Compound & Case & Method & Remark & Result \\
\hline
α-cristobalite SiO₂(101) slab with 4.9 single Si–OH groups per square nanometer of surface & reaction O-GeH3* + H2O → O-GeH2(OH)* + H2 (co-reactant's ligand exchange; following O-H* + Ge2H6 → O-GeH3* + GeH4; the grafted Ge is bonded to one O of the surface; GeH3 = germyl), in-plane supercell area of 1.63 nm² & HSE06-D3(BJ)//r2SCAN+rVV10 with a ωB97M-V cluster correction & not checked against measurements & energy of adsorption of the unreacted species (exothermic taken as negative) -0.69 eV; reaction energy from separated reactants to separated products -0.52 eV; reaction energy ΔEr before product desorption, referenced to the separated reactants -0.62 eV; ΔE_des (gaseous product) 0.10 eV \\
β-Si3N4(0001) with 6.0 Si-H and 6.0 NH per nm² & etch step (*N)2(*NH)SiH + HF(g) → (*N)2SiHF···*NH2 (HF adding across the Si-N back bond (to *NH)), 1.50 nm² cell & r2SCAN+rVV10 & not checked against measurements & adsorption energy of the pre-reaction complex (negative if exothermic) -0.52 eV; relative energy of the product (separated reactants = 0) -0.01 eV \\